Calculated properties

We ran r²SCAN molecular dynamics on the recoil ejection of SiF3 from the surface of Si0.5Ge0.5(100)-(2×1), with one H on each dimer atom, then modified (H replaced by F: 6.5 per nm²) (kick along the outward normal to the group SiF3 as a whole, which has 1 Si-Ge bond to the surface and whose Si lies 0.98 Å below the highest atom, 1.22 nm² cell at 0 K, one trajectory after a recoil of 3.594 eV) and found that its normal translational energy of SiF3 at t = 20.82 fs is 2.81 eV, its normal translational energy of SiF3 at t = 40.43 fs is 1.90 eV, its normal translational energy of SiF3 at t = 69.85 fs is 0.94 eV, its normal translational energy of SiF3 at t = 112.35 fs is 0.34 eV and its normal translational energy of SiF3 at t = 184.27 fs is 0.16 eV.